First-principles data

PBE run on Al3InGa4As8 (R3m) finished: effective mass of electrons = 0.05 m_e
PBE run on trigonal Na3 O9 Sb1 Ta2 (P-3m1) finished: effective mass of electrons = 0.82 m_e
PBE+D3 run on trigonal Al1 Cl1 Cu1 N1 (P3m1) finished: effective mass of electrons = 0.37 m_e
RPBE+D3 run on InGaAl2O6 (R3) finished: effective mass of electrons = 0.30 m_e